{"compound": "Ni₃Sn₂", "space_group": "R3̄m", "system": "(101̄1) surface, 8.8 Å film", "method": "r2SCAN+rVV10", "work function Φ [eV]": 4.54}
{"compound": "FeSbZr", "space_group": "P6₃mc", "method": "PET-OMat-S (machine-learned potential)", "ΔE_f [eV/atom]": -0.41}
{"compound": "AuLa₄Pt₃", "space_group": "Pmm2", "system": "neutral missing La atom (next to 7 Pt), 32-atom cell", "method": "GGA-PBEsol", "average DOS within approximately ±0.4 eV of the Fermi level [states/eV per atom]": 0.728}
{"compound": "PdRh", "space_group": "P3̄m1", "system": "(0001) surface, 8.9 Å film", "method": "PET-OMat-S (machine-learned potential)", "E_surf [J/m^2]": 1.17}
{"compound": "AlCrLa₆O₂", "space_group": "Fm3̄m", "method": "r²SCAN", "ΔE_f [eV/atom]": -1.30}
{"compound": "Mg5ZnGa4", "space_group": "P4/mmm", "system": "(110) surface, 7.0 Å film", "method": "r²SCAN", "remark": "doubtful", "average DOS within approximately ±0.2 eV of the Fermi level [states/eV per atom]": 0.349}
{"compound": "Mg₂S₂SeZn", "space_group": "Cmc2₁", "system": "(110) surface, 18.0 Å film", "method": "r²SCAN", "IP [eV]": 6.64}
{"compound": "Ba3Sc2TaO9", "space_group": "P-3m1", "system": "neutral Ba-on-Sc antisite, 30-atom cell, from the pure elements", "method": "r2SCAN+SOC", "remark": "doubtful: it includes the strain energy of another functional's geometry", "formation enthalpy [eV]": 6.21}
{"compound": "CdZnSSe", "space_group": "Pmn21", "system": "(110) surface, 14.0 Å film", "method": "MS1", "electron affinity [eV]": 4.03}
{"compound": "AgBiHg₃O₆", "space_group": "R3̄c", "method": "r²SCAN", "volume per atom [Å^3/atom]": 16.2}
{"compound": "La2Ir3PdAl4", "space_group": "P-4m2", "system": "Cd substituting for Pd, 1 in 4", "method": "r2SCAN+SOC", "average DOS within approximately ±0.4 eV of the Fermi level [states/eV per atom]": 0.631}
{"compound": "ordered TiIn₀.₈Al₀.₂", "space_group": "P4/mmm", "system": "(101) surface, 5.8 Å film", "method": "r2SCAN+SOC", "work function Φ [eV]": 3.60}
{"compound": "Mg2RhAl3", "space_group": "R-3m", "system": "Ir substituting for Rh, 12.5% Ir", "method": "HISS", "average DOS within approximately ±0.4 eV of the Fermi level [states/eV per atom]": 0.271}
{"compound": "Ag₃Ca₂Sc", "space_group": "P4/mmm", "method": "rSCAN", "remark": "doubtful: it includes the strain energy of another functional's geometry", "ΔE_f [eV/atom]": -0.27}
{"compound": "Al₃PtRhRu", "space_group": "Amm2", "system": "(010) surface, 8.3 Å film", "method": "HSE", "remark": "doubtful: it includes the strain energy of another functional's geometry", "E_surf [J/m^2]": 2.23}
{"compound": "Ni₂PdPtSi₄", "space_group": "Pm", "method": "LDA", "calculated bandgap energy [eV]": 0.00}
{"compound": "AuFe₂Zr₃", "space_group": "P4/mmm", "system": "(101) surface, 8.9 Å film", "method": "GGA-PBEsol", "average DOS within approximately ±0.2 eV of the Fermi level [states/eV per atom]": 1.073}
{"compound": "ordered Ba₀.₈Ca₀.₂F₂", "space_group": "I4/m", "system": "(101) surface, 10.2 Å film", "method": "GGA-PBEsol", "IP [eV]": 7.05}
{"compound": "InGaN2", "system": "(100) film, about 8 Å thick ({11-20} on the underlying hexagonal axes)", "method": "vdW-DF3-opt2", "calculated lowest direct bandgap [eV]": 0.592}
{"compound": "BaCuP2O7", "space_group": "P-1", "system": "neutral O vacancy (site 2 of 7), 44-atom cell, from the pure elements", "method": "HSE", "formation enthalpy [eV]": 4.63}
{"compound": "AlCo₃", "space_group": "Fm3̄m", "system": "Cu on the Co site (next to 4 Al and 4 Co), 1 in 24", "method": "r²SCAN", "substitution energy E_sub [eV]": 0.49}
{"compound": "chalcopyrite ZnGeSb2", "space_group": "I-42d", "method": "vdW-DF3-opt2", "ΔE_f [eV/atom]": 0.02}
{"compound": "Fe₄PdPt₄", "space_group": "I4/mmm", "method": "GGA-PBEsol", "volume per atom [Å^3/atom]": 13.6}
{"compound": "TlAu3O6", "space_group": "C2/m", "system": "neutral Tl interstitial, 30-atom cell, from the pure elements", "method": "LDA", "remark": "doubtful: it includes the strain energy of another functional's geometry", "formation enthalpy [eV]": 1.41}
{"compound": "HfSiSe4", "space_group": "I41/a", "method": "HSE", "ρ [g/cm³]": 6.695, "average nearest-neighbor distance [Å]": 2.377, "cell parameter a [Å]": 6.131, "c-axis lattice parameter [Å]": 13.79, "mean interatomic distance between hafnium and its 8 nearest neighbouring atoms [Å]": 2.789}
{"compound": "Cd₃Hg₃SeTe₅", "space_group": "P3m1", "method": "TASK", "calculated E_LUMO − E_HOMO [eV]": 0.192}
{"compound": "filled skutterudite BaFe₄Sb₁₂", "method": "GGA-PBEsol", "average DOS within approximately ±0.4 eV of the Fermi level [states/eV per atom]": 0.745, "spin polarization near the Fermi level [%]": -42.11, "maximum site-projected spin moment [μ_B]": 0.496}
{"compound": "BiCs₄O₅Sb", "space_group": "Cm", "method": "HSE", "remark": "doubtful: two programs disagree under PBEsol", "electron band mass [m_0]": 1.28}
{"compound": "Al₂MgPt₂", "space_group": "Pmmn", "method": "BEEF-vdW", "average DOS within approximately ±0.4 eV of the Fermi level [states/eV per atom]": 0.402}
{"compound": "Na₈SbSe₇", "space_group": "Cm", "system": "middle pair", "method": "HSE", "remark": "doubtful: it includes the strain energy of another functional's geometry", "pair interaction energy (negative = attractive) [eV]": -0.977}
{"compound": "Ni6CuIn5", "space_group": "P-6m2", "system": "Co substituting for Ni, 1 in 18", "method": "r²SCAN", "cell parameter a [Å]": 5.173, "c-axis lattice parameter [Å]": 8.485, "⟨d⟩ from the doped site to its 10 NNs [Å]": 2.579, "relative variation of the volume per atom [%]": -0.064}
{"compound": "orthorhombic lanthanum titanium trioxide", "system": "P on the O site (4-fold site), 1 in 24", "method": "GGA-PBEsol", "average DOS within approximately ±0.4 eV of the Fermi level [states/eV per atom]": 0.420}